Calculations on CrSbO4 (Cmmm) with r2SCAN+U and HSE06 yield a highest polar longitudinal frequency of 816 cm-1. Calculations on Sr2Ca2SbAsO (I4mm) with r2SCAN and r2SCAN+rVV10 yield a highest polar longitudinal frequency of 387 cm-1. With r2SCAN and r2SCAN+rVV10, we obtain for SrCl2·2H2O (C2/c) a highest polar longitudinal frequency of 3602 cm-1. Calculations on Ba3Rh2MoO9 (P63/mmc) with r2SCAN yield a highest polar longitudinal frequency of 723 cm-1. With r2SCAN, we obtain for Ca3ZnON2 (P4/mmm) a highest polar longitudinal frequency of 767 cm-1. With r2SCAN, we obtain for LaP2 (Cc) a highest polar longitudinal frequency of 445 cm-1. With r2SCAN, we obtain for Rb2TiSi6O15 (Cc) a highest polar longitudinal frequency of 1238 cm-1. Calculations on LuMn2O5 (Pbam) with r2SCAN+U and HSE06 yield a highest polar longitudinal frequency of 741 cm-1.